compound & case & theory & remark & result \\
\hline
phosphorus grain boundary diffusion in fcc rhodium at the Σ9 (221)[1$\bar{1}$0] symmetric tilt GB & - & r2SCAN meta-GGA & this method missed its lab check; may depend on the cell's width & activation energy in the easiest direction minus the bulk value -1.31 eV; minimum Q$_{gb}$ plus segregation energy, relative to lattice diffusion -3.06 eV \\
Si self-diffusion along the Σ5 (210)[001] symmetric tilt grain boundary in diamond-cubic Si & charge 0 & HSE06 hybrid DFT & not checked against measurements; not relaxed in its magnetic state & activation energy in the easiest direction minus the bulk value -0.88 eV \\